Simulation summary

a 6-atom Pd cluster on Si(111), with one CH3 on each top Si atom, lowest form found, unreacted with the surface; rev-vdW-DF2 (remark: the same calculation in r2SCAN+rVV10 missed its lab check; may include a change of the surface itself; an atom lies within the surface; rests on an intact structure that is metastable against reacting with the surface); energy per metal atom referenced to the bulk phase of the metal 1.82 eV; binding energy per atom relative to free atoms (positive = bound) 2.20 eV; dissociation energy into adsorbed 3-atom and 3-atom clusters 3.00 eV